Formula & System & Theory & Remark & Thermochemical threshold E$_{th}$(0 K) [eV] \\
\hline
CH$_2$CH$_2$OH⁻ + OH channel of dissociative attachment to HOCH$_2$CH$_2$OH in the gas phase & parent molecule: ethylene glycol & CCSD(T)//ωB97X-D3(BJ) & not checked against measurements & 3.39 \\
ionizing electron–TaCl$_4$(OSiH$_3$) collision in the gas phase that yields the TaCl$_4$ cation, a neutral SiH$_3$O fragment and 2 free electrons & - & PBE0-D3(BJ)//ωB97X-D3(BJ) & not checked against measurements & 11.74 \\
gas-phase dissociative ionization e⁻ + Sn(iPr)(NMe2)3 → Sn(NMe2)3 + iPr⁺ + 2 e⁻ & - & ωB97M-V//ωB97X-D3(BJ) & not checked against measurements & 9.64 \\
polar dissociation of an isolated YCl$_2$(SH) molecule to YCl(SH)⁺ and Cl⁻ by electron impact & - & B2GP-PLYP-D3(BJ)//ωB97X-D3(BJ) & not checked against measurements & 8.17 \\
gas-phase ion-pair formation e⁻ + TaCl4(NEt2) → TaCl4⁻ + NEt2⁺ (rearranged) + e⁻ & - & B2GP-PLYP-D3(BJ)//ωB97X-D3(BJ) & not checked against measurements; a ground state's spin is unsure & 6.88 \\
gas-phase dissociative electron attachment e⁻ + GeH3(NEt2) → GeH3 + NEt2⁻ & - & PBE0-D3(BJ)//ωB97X-D3(BJ) & not checked against measurements & 2.22 \\
the gas-phase dissociative electron attachment e⁻ + BHFCl → BHCl⁻ + F & - & B2GP-PLYP-D3(BJ)//ωB97X-D3(BJ) & not checked against measurements & 6.63 \\
gas-phase electron-impact dissociative ionization e + CO$_2$ → CO⁺ + O + 2e & - & ωB97M-V//ωB97X-D3(BJ) & not checked against measurements & 19.65 \\
the gas-phase dissociative ionization e⁻ + Te(CF3)Cl → TeCl⁺ + CF3 + 2 e⁻ & - & B2GP-PLYP-D3(BJ)//ωB97X-D3(BJ) & not checked against measurements & 10.80 \\
the gas-phase dissociative ionization e⁻ + RuI(CO) → RuI⁺ + CO + 2 e⁻ & - & PBE0-D3(BJ)//ωB97X-D3(BJ) & not checked against measurements; a ground state's spin is unsure & 9.79 \\
ionizing collision of an electron with a free SiOCl$_2$ molecule producing SiCl$_2$ + O⁺ + 2e & - & ωB97M-V//ωB97X-D3(BJ) & not checked against measurements & 19.14 \\
dissociative electron attachment to gas-phase CF$_3$COOH yielding F⁻ and CF$_2$C(O)OH & parent molecule: trifluoroacetic acid & CCSD(T)//ωB97X-D3(BJ) & not checked against measurements & 1.76 \\
the gas-phase dissociative ionization e⁻ + AlMe2(CH2tBu) → AlMe(CH2tBu) + CH3⁺ + 2 e⁻ & - & PBE0-D3(BJ)//ωB97X-D3(BJ) & not checked against measurements & 13.34 \\
gas-phase dissociative electron attachment e⁻ + AlMe3(C2H4) → AlMe2(C2H4)⁻ + CH3 & - & B2GP-PLYP-D3(BJ)//ωB97X-D3(BJ) & not checked against measurements & 1.43 \\
the gas-phase ion-pair formation e⁻ + RuCpCl(CO) → RuCp(CO)⁺ + Cl⁻ + e⁻ & - & B2GP-PLYP-D3(BJ)//ωB97X-D3(BJ) & not checked against measurements & 7.02 \\
gas-phase ion-pair formation e⁻ + AlCl(NHtBu) → AlCl⁻ + NHtBu⁺ (rearranged) + e⁻ & - & CCSD(T)//ωB97X-D3(BJ) & not checked against measurements & 7.13 \\